Computed values

1. Si-O scission by HF with HCl (aqueous, SiO2 modeled as the cluster Si(OSiH3)(OH)2-OSiH3), 3 additional explicit water molecules, 1 M preassociated etchant, associative pathway: LC-ωPBE-D3(BJ)/SMD//B3LYP-D4 (remark: this method missed its lab check) Gibbs free energy of association of the separated reactants into the reactant complex at 25 °C 15.7 kJ/mol, free energy of TS1 with respect to the isolated reactants at 25 °C (Si–F formation with 3 H transfers) 64.2 kJ/mol, ΔG for forming the first intermediate, an adduct, from the separate reactants at 25 °C 28.7 kJ/mol, Gibbs free energy of the second intermediate (adduct) relative to the separated reactants at 25 °C 42.1 kJ/mol, G_rel of the 3rd intermediate (adduct, T = 25 °C, zero at isolated reactants) 40.4 kJ/mol, fourth transition-state free energy with respect to infinitely separated reactants (silicon–oxygen bond cleavage, 25 °C) 43.8 kJ/mol